Crystal	System	Method	Remark	W 4f7/2 core-level binding energy relative to EF (calibrated against one experimental peak) [eV]	W 4f7/2 core-level shift with respect to the substrate line [eV]	Initial-state W 4f7/2 chemical shift referenced to the substrate signal [eV]	Relaxation contribution to the W 4f7/2 chemical shift with respect to the substrate peak [eV]
bare W(110) surface	surface W atom (bonded to 10 W, and to N, C and Si of the adsorbate; 0.1 Å above the adsorbate-free surface's top heavy atom) beside reacted SiH(NMe2)3 (split into C6H18N3Si (on W) and H (on W)), surface coverage 0.88 nm⁻²	r²SCAN ΔSCF on r²SCAN+rVV10 geometries	its lab check passed, but had no case like this; other products may be lower	31.44	0.05	0.11	-0.06